First-principles data

| crystal | space group | functional | plasma frequency [eV] | r.m.s. Fermi speed [×10⁵ m/s] | λ × ρ0 [×10⁻¹⁶ Ω m²] | ħω_p,min [eV] | ωp,max [eV] | ρλ product along the best axis [×10⁻¹⁶ Ω m²] |
|---|---|---|---|---|---|---|---|---|
| Ti3GeO | Cmcm | DFT-r2SCAN | 2.88 | 3.02 | 19.8 | 2.19 | 3.26 | 15.6 |
| Ca3Pd2Ge7 | Cmmm, #65 | DFT-r2SCAN | 4.92 | 6.74 | 14.5 | 2.97 | 5.85 | 10.4 |